L1₀-ordered AgAu | EAM (force field) | B$_{0}$ 137 GPa
CdNi3O4, sheet | DFT (PBE) | work function 4.49 eV
ordered Mg$_{0.25}$Zn$_{0.75}$O [No. 6] | WC | hole effective mass (harmonic mean over directions) 0.635 m₀
diaspore (AlHO$_{2}$) [No. 62], (010)-oriented surface, 7.1-Å-thick slab | r2SCAN meta-GGA (remark: doubtful: it includes the strain energy of another functional's geometry) | surface formation energy 1.93 J/m²; vs lab value: AlHO2 (boehmite, Cmcm): mean surface energy 0.5 J/m² (surface enthalpy)
PtSe$_{8}$Sn$_{3}$ [No. 12], two-dimensional structure, 1L | rev-vdW-DF2 | electron affinity (EA) 5.07 eV
ordered Sr$_{1.5}$Ca$_{0.5}$ZnWO$_{6}$ [No. 1] | DFT-LDA | mean interatomic distance between calcium and its 8 nearest neighbouring atoms 2.522 Å
GeN$_{4}$SiSn [No. 11] | DFT (PBE) | minimum optical phonon frequency ω$_{min}$ at the Γ point (imaginary modes negative) 87.98 cm⁻¹
C$_{5}$NNb$_{6}$ [No. 162] | DFT (PBE) | formation energy from the elements -0.62 eV atom⁻¹
SrCoNiAs2 [I-4m2], (100) surface, 4.0 Å film | DFT (PBE) | work function 4.50 eV
sphalerite TeZn(110) surface, 6.4-Å-thick slab | HSE06@PBE | computed band gap 2.21 eV; vs lab value: bulk TeZn (F-43m): band gap 2.26 eV (bulk)
ilmenite-type CdO$_{3}$Sn, neutral tin vacancy (V$_\text{Sn}$), 30 atoms per supercell | PBE+D3 | total spin magnetic moment of the cell 4.001 μB | highest spin magnetic moment among all atomic sites 0.476 μB
CdHgSe$_{3}$Zn(11-20) surface [No. 156], 8.6-Å-thick slab | HSE06 hybrid DFT | ionization potential 6.18 eV
zincblende InSb(110) surface, 4.7-Å-thick slab | DFT-LDA (remark: doubtful: it includes the strain energy of another functional's geometry) | surface formation energy 0.44 J/m²
HfTiSe4 [P-3m1] | r²SCAN+D3(BJ) (remark: doubtful: the average over energy may be far from the value at the Fermi level itself, and can even change the other way) | average DOS within approximately ±0.4 eV of the Fermi level 0.153 states/eV per atom
shandite-type Ni3Sn2S2 [R-3m] | SCAN (remark: doubtful) | average DOS within approximately ±0.4 eV of the Fermi level 0.434 states/eV per atom
B2 PdCu [Pm-3m] | DFT (PBE) (remark: doubtful) | average DOS within approximately ±0.4 eV of the Fermi level 0.650 states/eV per atom
HfN$_{2}$Ta(11-20) surface [No. 187], 6.0-Å-thick slab | DFT (PBEsol) | work function 4.10 eV
Al3PN2 [Cmc21] | DFT (PBE) | computed band gap 2.55 eV
ordered Al$_{0.25}$Ga$_{0.75}$P$_{0.5}$As$_{0.5}$ [No. 6] | DFT-LDA | formation energy from the elements -0.42 eV atom⁻¹
ordered Zr$_{0.5}$Ti$_{0.5}$O$_{2}$ [No. 26] | DFT (PBEsol) | volume per atom 18.5 Å^3/atom
C$_{2}$Hf$_{2}$N$_{3}$Zr$_{3}$(010) surface [No. 71], 6.8-Å-thick slab | DFT (PBE) | work function 2.44 eV
ordered Sn$_{0.5}$Ge$_{0.5}$Se [No. 26], two-dimensional structure, 2-layer | DFT-LDA (remark: doubtful) | electron affinity (EA) 4.36 eV
Mg2Mn2N [P4/mmm], neutral Mg vacancy, 30-atom cell, from the pure elements | SevenNet-l3i5 (machine-learned potential) (remark: not the ground state) | formation energy -0.98 eV
BaCu$_{2}$O$_{2}$ [No. 141] | r2SCAN meta-GGA | hole effective mass (harmonic mean over directions) 0.953 m₀